Computed values

r2SCAN run on Ba2Ga3Si (space group Fmmm), As substituting for Si, 1 in 4 finished: density of states within about 0.4 eV of the Fermi level = 0.381 states/eV per atom
PBEsol run on SrCu₃Ge₂ (space group P6₃/mmc), Ag(Cu) (7-fold site), 1 of 18 replaced finished: density of states within about 0.4 eV of the Fermi level = 0.383 states/eV per atom
HSE06 run on LuScMn₄C₄ (space group F222) finished: density of states within about 0.4 eV of the Fermi level = 0.303 states/eV per atom
SOGGA run on BaPtCu (space group P-6m2), La substituting for Ba, 1 in 8 finished: density of states within about 0.4 eV of the Fermi level = 0.434 states/eV per atom